First-principles data

Formula	Case	Functional	Remark	Lowest principal value of the elastic dipole (positive if it expands the crystal) (charge -1, Fermi level at the valence band top) [eV]	Middle principal value of the elastic dipole (positive if it expands the crystal) (charge -1, Fermi level at the valence band top) [eV]	Highest principal value of the elastic dipole (positive if it expands the crystal) (charge -1, Fermi level at the valence band top) [eV]
anatase (titanium dioxide)	cobalt incorporated on the titanium sublattice, ground-state configuration in each charge state	DD-r2SCAN	the supercell may bias an open shell's anisotropy; not checked against measurements	-0.7	1.1	3.5